Computed values

Compound & Symmetry & Case & lab value & Functional & Remark & Result \\
\hline
Ga₀.₅₆₂₅In₀.₄₃₇₅As/In₀.₁₈₇₅Al₀.₄₃₇₅Ga₀.₃₇₅As interface on In₀.₂₅Al₀.₇₅As(001) & - & - & - & HSE06 with spin–orbit coupling & - & conduction-band offset (second layer minus the first layer) 0.534 eV; valence-band offset (first layer minus the second layer) 0.284 eV; calculated band gap of the first layer 0.743 eV; calculated band gap of the second layer 1.56 eV \\
BaFe₂LaO₅ & P4/mmm & - & - & r2SCAN meta-GGA & - & highest magnetic moment on any atom 3.57 Bohr magnetons; saturation magnetisation μ_0M_s 0.00 T; energy of the lowest non-ferromagnetic order relative to the ferromagnetic state -182 meV per magnetic atom \\
Fd-3m Ge(100) on Pnma SrHfO3(010) & - & - & the interface of SrHfO3 with Ge: valence band offset 3.27 eV (Ge's edge is the higher) & r2SCAN+rVV10 with HSE06 band edges & - & valence-band offset (film minus the substrate) 4.31 eV; conduction-band offset (film minus the substrate) -0.761 eV \\
indium tellurate & P321 & - & - & r2SCAN meta-GGA & - & magnetization M 0.00 μB per atom \\
hexagonal BaAgSb(0001) on orthorhombic NdBO₃(100) & - & - & - & r2SCAN+rVV10 with HSE06 band edges & 4f levels left out & valence-band offset (film minus the substrate) 4.96 eV; conduction-band offset (film minus the substrate) -1.11 eV \\
cubic BaS(100) on orthorhombic Rb₂ZnCl₄(001) & - & - & - & r2SCAN+rVV10 with HSE06 band edges & - & valence-band offset (film minus the substrate) 2.65 eV; conduction-band offset (film minus the substrate) -0.245 eV \\
ErTaIr6 & P4/mmm & (211) surface & - & r2SCAN meta-GGA & - & vacuum work function 4.35 eV \\
P6/mmm YSi2(10-10) on F-43m ZnS(110) & - & - & - & r2SCAN+rVV10 with HSE06 band edges & this method failed a lab check: a barrier's change between two metals on one substrate & ΦBn 1.68 eV; ΦBp 1.72 eV \\